First-principles data

HSE06 at r²SCAN's lattice predicts that interstitial N in InGaZnO4 (space group P2/m) (Ga and Zn ordered in rows, charge +2, C1 symmetry) (remark: further local modes may be missing) has a ⟨d(N–O)⟩ over 2 O neighbors of the defect N of 1.337 Å.